{"formula": "TaSi2C3", "sg": "Cmc2_1", "case": "(110) surface plane, t_film = 9.8 Å", "xc": "PBEsol", "work function φ [eV]": 3.5}
{"formula": "AgYTe2O8", "sg": "I-4", "case": "vanadium substituting for Te (site 1 of 2), substituted fraction x = 1/8", "xc": "DD-r²SCANH", "remark": "doubtful: the run may have ended in a false, metastable or unconverged electronic or spin state", "calculated max. energy gap near E_F [eV]": 2.341, "calculated occupied-unoccupied gap [eV]": 0.000, "max. atomic spin moment m_s [μB]": 0.265}
{"formula": "CuMoTi2", "sg": "P4/mmm", "case": "Mn substituting for Ti (Mn_{Ti}), substituted fraction x = 1/16", "xc": "r²SCAN+rVV10", "near-Fermi-level density of states (DOS, window half-width ≈ 0.4 eV) [states/eV per atom]": 0.917, "spin polarisation near the Fermi level [%]": 0.33, "total spin magnetic moment of the cell [μB]": 2.97, "max. atomic spin moment m_s [μB]": 3.537}
{"formula": "Hf3Ti2Se9Te", "sg": "P3m1", "case": "Nb substituting for Hf (site 1 of 3), 1 in 9", "xc": "rVV10", "energy of substitution [eV]": 1.8}
{"formula": "Y6As5Bi", "sg": "C2/m", "case": "neutral H interstitial, 36-atom cell, from the pure elements", "xc": "r2SCAN", "formation energy [eV]": 1.1}
{"formula": "MoTaS3Te", "sg": "Imm2", "case": "neutral S vacancy defect (Vac_{S}) (site 2 of 3), relative to the pure elements, supercell of 24 atoms", "xc": "PET-OMat-S (machine-learned potential)", "remark": "doubtful: it includes the strain energy of another functional's geometry", "formation energy [eV]": 3.0}
{"formula": "Si7Ge2Sn5", "sg": "P1", "case": "neutral Si-on-Sn antisite (site 3 of 5), 42-atom cell", "xc": "HSE06", "calculated max. energy gap near E_F [eV]": 0.453, "calculated occupied-unoccupied gap [eV]": 0.453}
{"formula": "Cr4MoHf", "sg": "F-43m", "case": "neutral Hf vacancy defect (Vac_{Hf}), relative to the pure elements, supercell of 24 atoms", "xc": "r2SCAN", "formation energy [eV]": 4.1}
{"formula": "Si2GeN4", "sg": "P2_1/m", "case": "(010) surface plane, t_film = 7.4 Å", "xc": "PBEsol", "CBM depth below vacuum [eV]": 4.8}
{"formula": "CaCuSb", "sg": "P63/mmc", "case": "Bi substituting for Ca, 1 in 8", "xc": "PBEsol", "near-Fermi-level density of states (DOS, window half-width ≈ 0.4 eV) [states/eV per atom]": 0.254}
{"formula": "TiS2I2", "case": "Hf substituting for Ti (Hf_{Ti}) in a sheet, substituted fraction x = 1/8", "xc": "LDA", "CBM depth below vacuum [eV]": 5.3}
{"formula": "Mo2LaSi2C", "sg": "P4/mmm", "case": "Ge substituting for Si (Ge_{Si}), substituted fraction x = 1/8", "xc": "OFR2", "near-Fermi-level density of states (DOS, window half-width ≈ 0.4 eV) [states/eV per atom]": 0.516}